1. α-cristobalite SiO2(101) surface with 4.9 single silanol groups per nm², loss peak (mostly the O-H stretch of weakly hydrogen-bonded OH bonded to Si; the lower in wavenumber of 2 such) in the infrared difference spectrum (after less before, reacting groups only, field normal to the surface, 20 cm-1 line width) of the step O-H* + SiH3(NiPr2) → O-SiH3* + HNiPr2, 1.6 nm² per periodic cell: r²SCAN+rVV10 (remark: not checked against measurements; the product may have lower forms) IR intensity loss per cell (equivalent single line of the same peak height) 18 km/mol
2. antiparallel MgCl2/HfS2 heterobilayer (MgCl2 on top) at the midpoint between the AbC AcB and AbC BaC stackings, stacking listed bottom to top, anions in uppercase, layers strained to a common in-plane lattice constant: rev-vdW-DF2 (remark: not checked against measurements) stacking energy ΔE_stack relative to the AbC AcB registry 13.92 meV per unit cell, interlayer distance between facing atomic planes 3.177 angstrom, potential step (top vacuum minus bottom vacuum) 90.1 mV
3. Zr at the coincidence interface between Mo(110) and bilayer graphene, one solute atom per 1.12 nm², matched at 16:22 surface cells, rotated by 6.2°, graphene strained by -0.1% and -2.6%: RPBE+D4 (remark: not checked against measurements; an idealized interface, with no sites tried inside the graphene; its dispersion energy is unsure; its electronic state is unsure) minimum segregation energy over all sites, relative to a substitutional site in bulk Mo (negative if bound) -1.24 eV
4. AlH(CH3)2* → AlH(CH3)* + CH3* on Al-terminated Al3Ti(110) with 17.1 preadsorbed Al atoms/nm², slab cell with a surface area of 1.4 nm²: rev-vdW-DF2 (remark: the barrier may be too high, as the path starts above the reactants' lowest state) aluminum-carbon distance in the activated complex (bond being broken) 2.46 angstrom, transition-state imaginary-mode wavenumber with immobile slab atoms, sign dropped 95 1/cm, transition-state net Bader charge of the adsorbate -0.89 e, ZPE correction to Ea,fwd -0.03 eV
5. a-SiBCN containing 8 at.% H (Si28B24N54C8H10 cell), reaction B-N + HBr → B-Br + H-N of one molecule with one B-N bond, B bonded to 2 N and 1 C is attacked and N bonded to 1 B and 2 Si leaves, its back bonds at 109° and 114° to the one 1.46 Å bond chosen for a low TS: r²SCAN+rVV10 (remark: this method missed its lab check on reaction energies; the glass is a bond-switching model; this glass's gap and easiest reactions may be those of defects; the molecule falls apart with no barrier; the attacked bond doesn't fully break) G(products) − G(reactants) at 25 °C with each gas at 1 bar -0.60 eV, G(products) − G(reactants) at 400 °C with each gas at 1 bar -0.01 eV, G(products) − G(reactants) at 900 °C with each gas at 1 bar 0.75 eV
6. the reaction SiF4* → SiF3* + F* on Pt(111): r²SCAN+rVV10//rev-vdW-DF2 (remark: not checked against measurements) energy of reaction with all species adsorbed separately 0.87 eV
7. sphalerite zinc monoselenide, vacancy–indium defect pair (VSe–InZn), charge -1, atom: Zn with 1 Zn at 2.48 Å and 3 Se at 2.51 to 2.90 Å, 2.0 Å from the defect: PBEsol ΔSCF on r²SCAN geometries (remark: such values missed their lab check, which had only other elements) EB(Zn 2p) − EB(Zn 2p, perfect crystal) -0.72 eV
8. tantalum disilicide (TaSi2) (P6222), free-standing 1.2 nm thick (10-10) film, 17 atomic planes, both surfaces truncated at the Si plane 0.66 Å above the next Si plane, current in the [0001] direction at 300 K: r2SCAN (remark: not checked against measurements) ballistic conductance per unit width 5.71 G₀/nm, area-normalized ballistic conductance 0.370 ×10¹⁵ S/m², ballistic conductance per unit area relative to bulk 1.11, electrical conductivity normalized to the bulk value for the same constant relaxation time 0.369
9. hafnium(III) nitride (HfN) (Fm-3m), free-standing 2.99 nm thick (111) film, 23-layer slab, Hf-terminated on both sides: PBEsol on rescaled r²SCAN geometries (remark: not checked against measurements) energy per atom relative to the bulk crystal at 0 K (excess atoms referenced to Hf metal) 0.100 eV per atom, excess energy per unit nominal surface area at 0 K with metallic hafnium as the reference for surplus atoms 2.11 J/m²
10. the aqueous cleavage of the Si-N bond of SiH(OH)2-NHSiH3 (a cluster model of silicon nitride) by F⁻ with NH4⁺, 3 further explicit waters, etchant at 1 mol/L, its parts already together, associative path: DLPNO-CCSD(T)/CBS//B3LYP-D4 plus ωB97M-V/SMD solvation (remark: this method missed its lab check) Gibbs energy ΔG of the post-reactive complex relative to the reactants at infinite separation (25 °C) -8.0 kJ/mol
11. single Hf adatom at an A step (with a square microfacet) of Au(111): PBEsol (remark: the same calculation in r2SCAN+rVV10 missed its lab check on barriers; the adatom is metastable, as it's lower once it enters or rearranges the surface; it may sink or react before it hops) energy barrier for hops parallel to the step, at its lower edge 0.632 eV, step-edge crossing barrier for a downward hop, referenced to the adatom at the upper edge 0.963 eV, step-down diffusion barrier via atomic exchange, relative to the upper-edge site 0.163 eV
12. nitrogen on the oxygen site near the interface of a-HfO2 on a-In3GaZn2O8, 2.6 angstroms inside the In3GaZn2O8 (amorphous) from interface 1: TASK (remark: one site in one model; a metastable level in HSE06; the glass itself may hold the carrier; the same calculation in HSE06 missed its lab check) (0/-1) charge transition level above the a-In3GaZn2O8 VBM 0.52 eV
13. gas-phase formation of Ga(CH3O)2(CH3) and CH4 from Ga(CH3O)(CH3)2 and CH3OH by protonolysis: CCSD(T)//ωB97X-D3(BJ) 298 K reaction enthalpy -74.0 kJ/mol
14. bare cubic TaN(100), distorted, reaction MoO2Cl* → MoO2* + Cl* (further dissociation; following MoO2Cl2 → MoO2Cl* + Cl*; the grafted Mo is bonded to one N and one Ta of the surface), 1.54 nm² cell: rev-vdW-DF2//r²SCAN+rVV10 (remark: not checked against measurements; a higher saddle may lie on the way; its electronic state is in doubt; other bonds change too; the forward barrier counts from a state in which a bond has already changed; the ideal slab's distortion is peculiar to this cell; the saddle covers only a later part of the step; the saddle may be that of another motion; the starting surface has a lower form) energy barrier measured from the start of the path 0.02 eV
15. gas-phase formation of HfCl2I2 and HCl from HfCl3I and HI by protonolysis: PBE0-D3(BJ)//ωB97X-D3(BJ) (remark: the same calculation in ωB97M-V missed its lab check on activation energies) ΔH‡(298 K) relative to separated reactants on the singlet surface 22.6 kJ/mol
16. an O vacancy near the interface of SiO2 on the polar faces of 4H-SiC (model 3), 0.6 Å into the amorphous SiO2 from interface 2, the C face, (000-1), of 4H-SiC against SiO2, total charge 0, reaction: Si-C + H2 → Si-H + H-C: RPBE (remark: one path at one site in one model; may include a change elsewhere in the stack; not checked against measurements) ΔEIS vs. neutral site + H2(g) 0.33 eV, energy at the top of the minimum-energy path relative to the unreacted neutral site and isolated H2 3.04 eV, final-state energy on the reaction path, measured from the unreacted neutral site and isolated H2 0.89 eV
17. amorphous In-Ga-Zn oxide (In:Ga:Zn = 2:3:1), O atom (bonded to 2 In and 1 Ga; to 3 In and 1 Ga without the defect; 2.95 Å from the defect) at interstitial H (charge +1; as a hydroxyl; nearest metals Ga at 2.4 Å, Ga at 2.5 Å, In at 2.7 Å, Ga at 2.9 Å and Ga at 3.0 Å): r2SCAN (remark: such values missed their lab check; a learned potential made the glass) C_Q (e²qQ/h) of ¹⁷O 3.30 MHz, EFG asymmetry parameter η 0.69
18. silver atom replacing aluminum at the Σ3 [1-10](111) symmetric tilt grain boundary in RhAl of CsCl type, one solute per 0.61 nm² of GB, occupying the Al site that is most compressed: r2SCAN (remark: not checked against measurements) segregation energy from substitutional solution in the RhAl bulk (negative when the solute is bound) 0.02 eV
19. adsorbate-free Cu(100) surface, ordered monolayer of the phosphonic acid C6H6F9O3P (R-PO(OH)2 → RPO3H* + ½ H2, R = 1H,1H,2H,2H-perfluorohexyl): r²SCAN+rVV10 on rev-vdW-DF2 geometries (remark: not checked against measurements; a small difference, which magnifies errors) reaction energy ΔEr per molecule inserted into the monolayer (from 2.25 to 2.63 molecules/nm², negative if downhill) -2.7 eV, reaction energy ΔEr per molecule inserted into the monolayer (from 2.63 to 3.16 molecules/nm², negative if downhill) -2.2 eV
20. GeO2(110) (rutile, fluorinated, initial terminal F: 5.6 nm⁻², initial bridging F: 5.6 nm⁻², HF adsorbed: 0.9 nm⁻²), reaction HF(g) → HF(surface, split or whole), 1.07 nm² slab cell: RPBE//r²SCAN+rVV10 (remark: not checked against measurements; sensitive to the slab's thickness) coverage-averaged reaction energy, 0 → this coverage -0.02 eV
21. hydrogenated amorphous silicon carbonitride (SiCN:H) with 21% H (modelled as Si46N32C26H28), reaction Si-N + HCl → Si-Cl + H-N of one molecule with one Si-N bond, mean over 3 typical bonds: r²SCAN+rVV10 (remark: this method missed its lab check on reaction energies; the glass is a bond-switching model; this glass's gap and easiest reactions may be those of defects; many such bonds gave no path; at some sites the attacked bond doesn't fully break) energy of the product minus that of the free molecule plus the empty glass 0.87 eV
22. 4H-carborundum (P63mc), magnesium–boron defect pair (MgSi–BSi), Si_k–Si_k site pair, M(q = -1) = 2 μ_B, M(q = -2) = 1 μ_B: DD-r²SCAN (remark: the spin is unsure; such values missed their lab check) free-to-bound emission linewidth at 0 K (electron capture in charge state -1) 0.42 eV, emission FWHM at 0 K for hole capture in charge state -2 0.35 eV
23. zincblende zinc monosulfide (F-43m), sodium–aluminum defect pair (NaZn–AlZn), charge 0, Cs symmetry, local vibrational mode: the highest of 5 found about its light atoms, mainly a stretch of S-Al: r2SCAN (remark: the defect has a further local mode, which wasn't calculated) harmonic vibrational wavenumber 469 1/cm, harmonic vibrational frequency (64-site supercell, single k-point) 470 1/cm, harmonic frequency with ³⁴S substituted for ³²S at a site 2.22 Å from the defect's Al 464 1/cm
24. the reactant complex of the gas-phase protolysis Pt(CH3)(cod)(OH) + H2O → Pt(cod)(OH)2 + CH4, singlet; cod: 1,5-cyclooctadiene: PW6B95-D3(BJ)//ωB97X-D3(BJ) (remark: not checked against measurements) relative enthalpy ΔH at 298 K (isolated reactants taken as zero) -37.6 kJ/mol